Formula & Symmetry & System & Functional & Remark & Result \\
\hline
As$_{4}$BeGe$_{2}$Zn & I$\bar{4}$2m, #121 & - & DFT-PBEsol & - & lowest optical-branch frequency at the BZ center (negative for an imaginary mode) 78.25 1/cm \\
OSc$_{2}$Ti$_{6}$ & P$\bar{3}$m1, #164 & - & DFT (LDA) & - & heat of formation -0.68 eV per atom \\
Rb2HfCl4Br2 & I4/m & - & AM05 & doubtful: it includes the strain energy of another functional's geometry & heat of formation -1.87 eV per atom \\
CuBiS2 & Pnma & -2.4% uniaxial strain along [001] & DFT-r2SCAN & - & longest Bi bond length in the first coordination shell 2.680 Å; mean strain normal to the load axis 0.842 % \\